Simulation summary

hybrid DFT (HSE06) predicts that La6AsP3Se2 (space group C2, no. 5) (+2.4% biaxial strain parallel to (100)) has an average DOS within approximately ±0.4 eV of the Fermi level of 0.284 states/eV per atom, an E_strain of 12.30 meV/atom and an average in-plane stress (tensile positive) of 2.863 GPa.

rev-vdW-DF2 gives SrAg2SiS3Se (space group P1) an orientationally averaged effective hole mass (harmonic average) of 0.396 m_0.

DFT (r2SCAN) gives FeLiF6 (space group R-3, no. 148) (at the lattice parameters of LiOsF6) (remark: without LO-TO splitting) a highest-frequency Γ mode without LO–TO splitting of 677 1/cm.

DFT (r2SCAN) predicts that Ba2Sc2P2O (space group I4/mmm) has a formation energy from the elements of -1.91 eV/atom.